Simulation summary

tetragonal IrCr2O6 (P42/mnm) by r²SCAN => formation energy -1.8 eV per atom
tetragonal MoZn2SrN4 (I-42d) by r²SCAN => formation energy -0.4 eV per atom
Cr5C2Se (Cmmm) by r²SCAN => formation energy 0.0 eV per atom
tetragonal FeCrGe (P4/nmm), non-spin-polarized by r²SCAN => formation energy 0.4 eV per atom
triclinic MoWZrO7 (P-1) by r²SCAN+rVV10 => formation energy -2.7 eV per atom
monoclinic Fe2O5As (P2/c) by r²SCAN+U => formation energy -1.6 eV per atom
rhombohedral Hf2C (R-3m) by r²SCAN => formation energy -0.7 eV per atom
monoclinic NiYLaS5 (C2/m) by r²SCAN+rVV10 => formation energy -1.6 eV per atom